## Si, substitutional Ag atom (Ag(Si)), charge -1, spin 1, about C3v symmetry, nucleus: Ag with 4 Si at 2.41 to 2.46 Å, part of the defect and with the most spin
PBEsol on HSE06 geometries results
remark: the ground state is unsure
net spin on the atom (in its Voronoi cell): 0.280 electrons